DFT results

r2SCAN with HSE06 band edges run on InAl7N8 (space group Cm), interstitial Cr, an ordered alloy (remark: a lower state may be missing; an unsure finite-size correction) finished: ZPL of the conduction-band-to-defect transition (initial charge state +3) = 2.35 eV, reorganization energy for electron capture by the q = +3 defect = 0.62 eV, mean phonon energy Eph for capture of an electron by the +3 charge state = 81 meV, lower bound on the Huang–Rhys factor S for electron capture in charge state +3 = 7.7, classical electron capture barrier for charge state +3 = 1.21 eV, free-to-bound emission linewidth at 300 K (electron capture in charge state +3) = 0.55 eV
HSE06 on r2SCAN+rVV10 geometries run on freestanding (100)-oriented ZrO₂ thin film 6 cation layers thick, cut from the ferroelectric orthorhombic Pca2_1 phase, top and bottom surfaces each with 1 NH replacing oxygen per 26 Å² cell, polar direction c (remark: not checked against measurements) finished: surface energy (mean of both faces, relative to the crystal and free NH3 and H2O at 0 K) = 2.04 J/m², E_form referenced to monoclinic P21/c bulk and free molecular NH₃ and H₂O at 0 K = 608.5 meV per cation, ΔE_bulk of the parent phase relative to the m-phase (P21/c) = 62.7 meV per cation, formation energy per NH replacing one O of the pristine slab, using NH₃ and producing H₂O (negative if favorable) = 1.069 eV
ωB97M-V//ωB97X-D3(BJ) run on gaseous Te(CF3)2, name: bis(trifluoromethyl)tellurium (remark: not checked against measurements) finished: vertical ionization potential = 9.65 eV, adiabatic ionization energy = 9.38 eV, vertical first electron affinity = 0.29 eV, adiabatic EA = 1.21 eV, VDE of the anion = 3.09 eV
HISS + transition-state theory with r2SCAN prefactors run on an O vacancy in amorphous In2O3, mean over samples (remark: a learned potential made the glass; not checked against measurements) finished: log10 D (cm²/s) at 100 °C, EF at the CBM, with trapping in charge state 0 = -18.2, log10 D (cm²/s) at 200 °C, EF at the CBM, with trapping in charge state 0 = -14.6, log10 D (cm²/s) at 300 °C, EF at the CBM, with trapping in charge state 0 = -12.2, log10 D (cm²/s) at 400 °C, EF at the CBM, with trapping in charge state 0 = -10.6
optB88-vdW//rev-vdW-DF2 run on the reaction SiBr3Cl* → SiBr3* + Cl* on Si-terminated tetragonal MoSi2(112) (remark: not checked against measurements) finished: reaction energy at infinite separation of the adsorbed species = -1.54 eV
B2GP-PLYP-D3(BJ)//ωB97X-D3(BJ) run on gaseous PtOCl2, name: dichlorooxoplatinum (remark: not checked against measurements; a ground state's spin is unsure) finished: adiabatic ionization energy = 9.78 eV, vertical first electron affinity = 3.48 eV, adiabatic EA = 3.58 eV
scalar-relativistic ωB97M-V run on palladium–osmium neutral-atom pair in isolation, lowest electronic state found, unrestricted calculation (remark: unlike r2SCAN's) finished: number of spin-up minus spin-down electrons with the atoms 1.2 Å apart = 0.00, number of spin-up minus spin-down electrons with the atoms 1.4 Å apart = 0.00, number of spin-up minus spin-down electrons with the atoms 1.6 Å apart = 2
ωB97M-V/SMD//B3LYP-D4 with no outer waters run on [Au(C₂H₈NO)(OH)(H₂O)₂]³⁺(aq), square planar, singlet, ligand bound by 1 amine N, protonated at alcohol O ×2; ligand, in any protonation state: ethanolamine (remark: a structure keeps a stray imaginary mode) finished: Wiberg bond order between gold and the ligand's amine nitrogen = 0.54, Au–OH Wiberg bond index = 0.52, minimum Au–water Wiberg bond order = 0.30, largest Wiberg index between gold and any aqua ligand = 0.32
GGA-PBEsol run on Mn diffusion along the coincidence interface of Cu(111) with Si-terminated 3C-SiC(111), lattices matched 13:9 by surface cells, in-plane rotation 13.9°, SiC lattice strained to fit by -1.4% and -1.4% (remark: the same calculation in r2SCAN missed its lab check; an idealized interface) finished: E_segr vs the solute in its ground-state site in bulk Cu (<0 = bound) = -0.34 eV
GGA-PBEsol run on Mg-substituted wurtzite ZnO (50% cation-site substitution), zero stress, one Zn₂₄Mg₂₄O₄₈ special quasirandom structure (SQS), single-domain (remark: the same calculation in r2SCAN+rVV10 missed its lab check) finished: piezoelectric charge coefficient (d33) = 17.3 pm/V, piezoelectric charge coefficient (d31) = -7.7 pm/V, piezoelectric charge coefficient (d15) = -10.4 pm/V, d33,f (clamped film, along c) = 8.50 pm/V
ωB97M-V/SMD//B3LYP-D4 run on aqueous cleavage of the Si-C bond of Si(OH)3-C≡CH (a cluster model of a low-k film, as made or after a plasma) by HF2⁻, microsolvated by 3 extra waters, 1 mol/L etchant, associative route (remark: this method missed its lab check) finished: ΔG of the reactant complex vs. separated reactants (25 °C) = 4.4 kJ/mol, Gibbs free energy change at 25 °C from the separated reactants to transition state 1 (Si-F bond-forming step) = 46.6 kJ/mol, G(first intermediate, adduct) − G(separated reactants) at 25 °C = 23.6 kJ/mol, Gibbs energy of the second transition state relative to the separated reactants (Si-C breaks, 25 °C) = 54.1 kJ/mol, G(INT2) − G(separated reactants) at 25 °C (bond broken, new group on the center) = 29.4 kJ/mol, G(TS3, 2 H transfers) − ΣG(isolated reactants) at 25 °C = 38.8 kJ/mol
PBEsol on HSE06 geometries run on elemental silicon-I, substitutional B adjacent to substitutional Zn, charge 0, spin 1/2, about Cs symmetry, nucleus: Si with 4 Si at 2.36 to 2.37 Å, 3.81 Å from the atom with the most spin, mean of 2 alike, the higher in isotropic coupling's size of 2 such (remark: the ground state is unsure; probably depends on the cell's size; the isotropic part lacks core polarization) finished: ²⁹Si Fermi contact term = -7.56 MHz, b(²⁹Si) (A∥ = a + 2b) = -3.42 MHz
DFT-LDA run on wurtzite Al0.75Sc0.25N with Gd on 8.33% of the cation sites, stress-free, one quasi-random Al32Sc12Gd4N48 cell finished: static relative permittivity εr normal to c at constant strain = 10.21, static dielectric tensor component ε33 at fixed strain = 14.03
r2SCAN+rVV10 run on clean Si-Co-Si trilayer-terminated CoSi₂(111), surface Co atom (bonded to 7 Si, and to S of the adsorbate; 0.5 Å below the adsorbate-free surface's top heavy atom) beside reacted H2S (split into SH (on Co and Si) and H (on Co)), adsorbate coverage of 0.91 per nm² (remark: other products may be lower) finished: shortest Co–Si bond = 2.29 angstrom, maximum Co–Si bond length = 2.40 angstrom, r(Co_surf–S_ads) = 2.31 angstrom
r2SCAN meta-GGA run on cubic iridium (space group Fm3̄m), interstitial S finished: point-defect relaxation volume from a 216-site supercell calculation = 19.4 Å3, minimum interatomic distance between the defect atom and Ir = 2.17 angstrom, Q_Bader(S), defect atom = -0.20 e
ωB97M-V//PBE0-D3(BJ) run on gas-phase reaction Ag(OtBu) → Ag(OH) + Me2C=CH2 (remark: not checked against measurements) finished: ΔH_rxn at 298 K = 64.0 kJ/mol, reaction Gibbs energy, ΔrG, at T = 298 K and p = 1 bar = 13 kJ/mol, reaction Gibbs energy, ΔrG, at T = 500 K and p = 1 bar = -23 kJ/mol, reaction Gibbs energy, ΔrG, at T = 700 K and p = 1 bar = -59 kJ/mol